Simulation summary

Co1 V7 in Im-3m, cubic by r2SCAN → ΔE_f -0.06 eV/atom